Simulation summary

cubic Y2O3 (Ia-3), Al on Y's site next to interstitial H, in its lowest form at each charge by HSE06 (remark: not checked against measurements) -> lowest principal value of the elastic dipole tensor for q = +1, EF = E_VBM (positive = expansive) -10.6 eV, middle of the three eigenvalues of the elastic dipole P, charge state q = +1, Fermi level pinned at the VBM, P > 0 for expansion -8.9 eV, largest elastic dipole eigenvalue at charge +1, Fermi energy at the valence-band maximum (positive if the lattice expands) -1.1 eV